Calculated properties

| compound | symmetry | case | method | work function Φ [eV] |
|---|---|---|---|---|
| AlW₃ | Pm-3n | (1 1 1) surface | DFT-r2SCAN | 4.34 |
| CuPSe | Pnma | (0 1 0) surface | DFT-PBEsol | 5.11 |
| Ag₃CdIn | P2₁/m | (1 0 -3) surface | DFT-r2SCAN | 4.22 |
| CaPt4Ga2 | I4/mmm | (111) surface | DFT-r2SCAN | 4.26 |